Calculated properties

[DFT-r2SCAN] hexagonal Ga3Rh2Sr [P6/mmm]: formation enthalpy = -0.63 eV per atom
[the study of doping limits (r²SCAN+rVV10, against HSE06's band edges)] orthorhombic CaN6 [Fddd]: n-type Fermi-level limit below EC = -0.07 eV, p-type doping limit relative to the valence band maximum = 2.75 eV
[r²SCAN, against HSE06's band edges] tetragonal ZnMgSi2As4 [I-4], Ag substitutional on Zn (Ag_Zn): acceptor energy level EA measured from the top of the valence band = 0.50 eV, deepest defect energy level (above the VBM or below the CBM, whichever is closer) = 0.50 eV, defect PL peak position = 1.20 eV, classical carrier capture barrier ΔEb = 3.23 eV
[r²SCAN+rVV10] monoclinic SbSi2Te4 [C2/m]: B0 = 44 GPa
[DFT-r2SCAN] cubic Al16Rh7Ti6 [Fm-3m] (remark: the magnetic order is undecided): maximum local moment m_max = 0.08 Bohr magnetons, magnetisation μ0M = 0.02 T, unsigned degree of spin polarisation at EF = 8 %, energetic preference for ferromagnetism over the lowest-lying alternative ordering = 0.0 meV per magnetic atom
[DFT-r2SCAN] MnFe8 [R-3] (remark: the magnetic order is undecided): maximum local moment m_max = 3.43 Bohr magnetons, magnetisation μ0M = 2.66 T, unsigned degree of spin polarisation at EF = 68 %, energetic preference for ferromagnetism over the lowest-lying alternative ordering = 1 meV per magnetic atom
[r²SCAN+rVV10] (112)-oriented monoclinic K2Sb4S7 surface [C2/c]: surface energy per unit area = 0.35 J/m²
[DFT-r2SCAN] (110)-oriented tetragonal Ga2ZnSiP4 surface [I-42m]: surface energy per unit area = 0.95 J/m²
[the study of a defect (r²SCAN+rVV10, against HSE06's band edges)] orthorhombic Bi2S3 [Pnma], P interstitial (P_i): energy of formation of the defect with the Fermi energy at the gap centre, in the growth limit that favours it = 0.08 eV, ΔEf of the interstitial (EF at mid-gap, μ of the pure element) = 0.08 eV
[r²SCAN+U] spinel Ga2MnO4, neutral Mn vacancy defect (Vac_Mn): total magnetic moment change ΔM upon vacancy formation = 3 Bohr magnetons
[DFT-r2SCAN] triclinic Ga7InO12 [P-1]: D_calc = 6.04 g/cm3, energy relative to the most stable decomposition products = 7 meV/atom, cohesive energy = 4.87 eV per atom
[DFT-r2SCAN] (011)-oriented orthorhombic UErTe4 surface [Imm2]: H2O adsorption energy ΔE_ads in the molecular state from r2SCAN = -0.80 eV
[DFT-r2SCAN] orthorhombic Pd2YSr [Amm2]: D_calc = 6.55 g/cm3, energy relative to the most stable decomposition products = 65 meV/atom, cohesive energy = 4.23 eV per atom, electronic density of states at the Fermi level N(EF) = 0.49 per eV per atom
[DFT-r2SCAN] hexagonal Ni6Si2B [P-62m]: shear elastic modulus = 87 GPa, elastic modulus (E) = 233 GPa
[DFT-r2SCAN] cubic Ga3RuY [Pm-3m]: net magnetic moment μ = 0.00 Bohr magnetons per atom
[HSE06+D3] CdAlSbTe [Pmn21]: theoretical Eg = 2.06 eV
[DFT-r2SCAN] (131)-oriented monoclinic ZrY5N6 surface [C2/m]: surface energy per unit area = 1.21 J/m²
[DFT-r2SCAN] cubic Co16GeSi15 [Fm-3m]: shear elastic modulus = 91 GPa, elastic modulus (E) = 239 GPa
[DFT-r2SCAN] hexagonal MnPtGa [P63/mmc], (10-13) surface: surface energy per unit area = 1.33 J/m²
[DFT-r2SCAN] rhombohedral Fe3B7O13I [R3c]: shear elastic modulus = 88 GPa, elastic modulus (E) = 220 GPa
[DFT-HSE06] Ag16Cd7VSi8O32 [P1]: theoretical Eg = 0.00 eV
[DFT-r2SCAN] (110)-oriented triclinic Al11Mn4 surface: surface energy per unit area = 1.47 J/m²
[r²SCAN+rVV10] (110)-oriented orthorhombic AlAc3Se6 surface [Cmc2_1]: ionization potential (IP) = 4.78 eV
[DFT-HSE06] Ca2Cd3Se5 [I-4m2]: theoretical Eg = 2.31 eV
[r²SCAN+rVV10] chalcopyrite SnBeP2: D_calc = 4.00 g/cm3, energy relative to the most stable decomposition products = 0 meV/atom, cohesive energy = 3.91 eV per atom
[HSE06 with spin-orbit coupling where it matters, at 300 K] triclinic CuGe12Si16P3 [P1], carriers: electrons: density of states effective mass for electrons mde with the HSE06 hybrid functional = 0.76 m_e
[r²SCAN+rVV10] monoclinic Ru2La3Ge4 [C2/m]: formation enthalpy = -0.79 eV per atom
[DFT-r2SCAN] triclinic CrSc24Se23S24 [P1]: formation enthalpy = -1.70 eV per atom
[DFT-r2SCAN] rhombohedral WIn6O12 [R-3]: lowest antisite pair formation energy = 1.62 eV
[r²SCAN+rVV10] (01-1)-oriented triclinic MoSi8As7S8 surface [P1]: surface energy per unit area = 0.26 J/m²
[DFT-r2SCAN] Ti6O2N [P-31m], neutral N vacancy: total magnetic moment change ΔM upon vacancy formation = 0.00 Bohr magnetons
[DFT-r2SCAN] rhombohedral TaZr3C2N2 [R-3m]: shear elastic modulus = 184 GPa, elastic modulus (E) = 449 GPa